DFT results

formula, symmetry, functional, maximum dynamically screened moment of a d shell in the paramagnetic state [μ_B], largest instantaneous d-shell magnetic moment [μ_B], quasiparticle mass enhancement factor m*/mb
Hf3TiPd2, P4mm, PBEsol+DMFT, 0.128, 1.647, 1.058